Simulation summary

We ran PBE on SrAs (P-62m, hexagonal) and found that its density is 4.31 g/cc, its E_hull (compound itself excluded from the hull) is -28 meV atom⁻¹, its cohesive energy per atom is 3.38 eV per atom and its Fermi-level density of states is 0.02 per eV per atom.
We ran r²SCAN+rVV10 on NiMn2TiO6 (R3, rhombohedral) and found that its density is 5.29 g/cc, its E_hull (compound itself excluded from the hull) is 72 meV atom⁻¹ and its cohesive energy per atom is 5.65 eV per atom.